- NH$_{2}$/NH-terminated β-Si$_{3}$N$_{4}$(0001) (6.0 NH$_{2}$ nm⁻², 6.0 NH nm⁻²), band of the symmetric N-H stretch of weakly hydrogen-bonded NH2 bonded to Hf and Si (one mode per cell) at the reacting site before the step N-Hf(NH2)(NMe2)2* + NH3 → N-Hf(NH2)2(NMe2)* + HNMe2 (earlier: Hf(NMe2)4 binds at N-H and loses NMe2 as HNMe2, then NH3 replaces the grafted group's NMe2 with NH2, releasing HNMe2), cell area 1.5 nm²: rev-vdW-DF2 (remark: such values missed their lab check in r2SCAN+rVV10) harmonic wavenumber 3348 cm-1